Computed values

We ran PET-OMat-S (machine-learned potential) on SnZn₅Ca₆ in Immm and found that its polycrystalline shear modulus in the Voigt-Reuss-Hill approximation is 21.93 GPa, its Young's modulus E in the Hill approximation is 53.44 GPa, its ν_H is 0.219, its speed of sound (longitudinal, polycrystalline) is 4.058 km s⁻¹, its polycrystalline transverse sound velocity is 2.435 km s⁻¹ and its elastic Debye temperature θ_D is 271.9 K.
We ran PET-OMAD-S (machine-learned potential) on Al₄CdSbAs₂PSe in Pm and found that its polycrystalline shear modulus in the Voigt-Reuss-Hill approximation is 30.42 GPa, its Young's modulus E in the Hill approximation is 78.43 GPa, its maximum zone-centre phonon frequency ω_max of the modelled cell is 410.0 cm⁻¹, its energy of mixing ΔE_mix (reference states: CdAl₄SbAs₃Se and CdAl₄SbP₃Se, both in space group Pm) is -0.552 meV per atom, its ν_H is 0.289 and its speed of sound (longitudinal, polycrystalline) is 4.997 km s⁻¹.
When Mg8SeTe7 in Pmm2 is calculated with B3LYP, the polycrystalline shear modulus in the Voigt-Reuss-Hill approximation is 15.49 GPa, the Young's modulus E in the Hill approximation is 40.60 GPa, the ν_H is 0.310, the speed of sound (longitudinal, polycrystalline) is 3.956 km s⁻¹, the polycrystalline transverse sound velocity is 2.076 km s⁻¹ and the elastic Debye temperature θ_D is 214.1 K.
When AlNi₆Ti₅ in Immm is calculated with MACE-MPA-0 (machine-learned potential), the polycrystalline shear modulus in the Voigt-Reuss-Hill approximation is 41.63 GPa, the Young's modulus E in the Hill approximation is 114.0 GPa, the ν_H is 0.370, the speed of sound (longitudinal, polycrystalline) is 5.586 km s⁻¹, the polycrystalline transverse sound velocity is 2.541 km s⁻¹ and the elastic Debye temperature θ_D is 360.2 K.
When MnPd4Zn3 in Pmmm is calculated with PET-OMat-S (machine-learned potential), the polycrystalline shear modulus in the Voigt-Reuss-Hill approximation is 49.37 GPa, the Young's modulus E in the Hill approximation is 132.1 GPa, the ν_H is 0.338, the speed of sound (longitudinal, polycrystalline) is 4.583 km s⁻¹, the polycrystalline transverse sound velocity is 2.268 km s⁻¹ and the elastic Debye temperature θ_D is 309.9 K.
When Ca2Mg2Cu in R-3m is calculated with SevenNet-0 (machine-learned potential), the polycrystalline shear modulus in the Voigt-Reuss-Hill approximation is 12.65 GPa, the Young's modulus E in the Hill approximation is 33.66 GPa, the C11 is 57.83 GPa, the C12 is 28.03 GPa, the C13 is 20.27 GPa and the C33 is 48.11 GPa.
We ran HSE06 on ordered BaMnAl₂.₅In₀.₅ in I4/mmm and found that its polycrystalline shear modulus in the Voigt-Reuss-Hill approximation is 51.63 GPa, its Young's modulus E in the Hill approximation is 125.5 GPa, its maximum zone-centre phonon frequency ω_max of the modelled cell is 400.5 cm⁻¹, its energy of mixing ΔE_mix (reference states: BaMnAl₃ and BaMnIn₃, both in space group Pm-3m) is 69.91 meV per atom, its ν_H is 0.215 and its speed of sound (longitudinal, polycrystalline) is 5.431 km s⁻¹.
We ran PBEsol on Sn₅PbTe₆ in C2/m and found that its polycrystalline shear modulus in the Voigt-Reuss-Hill approximation is 29.87 GPa, its Young's modulus E in the Hill approximation is 73.84 GPa, its ν_H is 0.236, its speed of sound (longitudinal, polycrystalline) is 3.541 km s⁻¹, its polycrystalline transverse sound velocity is 2.082 km s⁻¹ and its elastic Debye temperature θ_D is 217.6 K.
We ran MACE-MPA-0 (machine-learned potential) on In₃P₂As in Pmn2₁ and found that its polycrystalline shear modulus in the Voigt-Reuss-Hill approximation is 25.95 GPa, its Young's modulus E in the Hill approximation is 68.50 GPa, its ν_H is 0.320, its empirically estimated Vickers hardness is 3.918 GPa, its speed of sound (longitudinal, polycrystalline) is 4.507 km s⁻¹ and its polycrystalline transverse sound velocity is 2.319 km s⁻¹.
When SrPt2ZnGe in I-4m2 is calculated with PET-OMAD-S (machine-learned potential), the polycrystalline shear modulus in the Voigt-Reuss-Hill approximation is 21.69 GPa, the Young's modulus E in the Hill approximation is 60.90 GPa, the C11 is 142.9 GPa, the C12 is 71.65 GPa, the C13 is 96.84 GPa and the C33 is 133.7 GPa.
We ran PET-MAD-S 1.6 (machine-learned potential) on Cu₁₀AuAg₅ in Immm and found that its polycrystalline shear modulus in the Voigt-Reuss-Hill approximation is 41.92 GPa, its Young's modulus E in the Hill approximation is 112.6 GPa, its maximum zone-centre phonon frequency ω_max of the modelled cell is 207.4 cm⁻¹, its energy of mixing ΔE_mix (reference states: Au₃Cu₅ and Ag₃Cu₅, both in space group Cmmm) is 1.253 meV per atom, its ν_H is 0.343 and its speed of sound (longitudinal, polycrystalline) is 4.114 km s⁻¹.
When Zn₂Au₂YSr in P-3m1 is calculated with PET-OMAD-S (machine-learned potential), the polycrystalline shear modulus in the Voigt-Reuss-Hill approximation is 21.46 GPa, the Young's modulus E in the Hill approximation is 57.54 GPa, the C11 is 114.6 GPa, the C12 is 63.93 GPa, the C13 is 38.49 GPa and the C33 is 65.48 GPa.